| crystal | space group | system | functional | remark | electron affinity [eV] | measured |
|---|---|---|---|---|---|---|
| Ti₂Pt₂GeSi | R3m | (112̄0) facet, 8.3 Å slab | PBEsol | - | 4.19 | - |
| aluminium nitride | - | (101̄0) facet, 5.4 Å slab | PBEsol+D3(BJ) | - | 3.11 | AlN (wurtzite, P63mc): electron affinity 1.9 eV (298 K) |
| rock-salt TlBr | Fm-3m | (110) surface, 4.6 Å film | PW91 | - | 2.31 | - |
| ferroelectric sodium nitrite | - | (010) facet, 5.4 Å slab | PBEsol+D3(BJ) | - | 3.84 | - |
| hafnium dioxide | P4₂/nmc | (100) facet, 10.8 Å slab | HSE06@PBE | - | 1.57 | HfO2 (phase not stated): electron affinity 2.7 eV |
| AlGa₅Se₆ | - | nanosheet | PBE0@PBE | doubtful | 3.22 | - |
| scheelite lanthanum orthoniobate | - | (001) facet, 5.9 Å slab | r2SCAN | - | 2.38 | - |
| Al₂BN₃ | - | nanosheet | PBEsol | - | 2.10 | - |
| BiSb₅Se₃Te₆ | Cm | nanosheet, 2-layer-thick film | PBE+D3(BJ) | - | 4.40 | - |
| InSc₂N₃ | P3m1 | (112̄0) facet, 5.2 Å slab | HSE06 | - | 2.67 | - |
| W3Se5S | - | sheet | HSEsol | doubtful | 3.31 | - |
| zinc silicon nitride | R3m | (112̄0) facet, 7.6 Å slab | PBEsol | - | 4.32 | - |
| t-lanthanum orthovanadate | - | (110) facet, 5.3 Å slab | PBEsol | - | 3.86 | - |
| GaAl5N6 | P31m | (10-10) surface, 9.4 Å film | PBE0@PBE | - | 2.40 | - |
| ZrTiSeS₅ | Pm | nanosheet, 2-layer-thick film | r2SCAN | doubtful | 5.52 | - |
| wolframite-type ScNbO4 | P2/c | (001) surface, 5.1 Å film | HSE06 | - | 3.51 | - |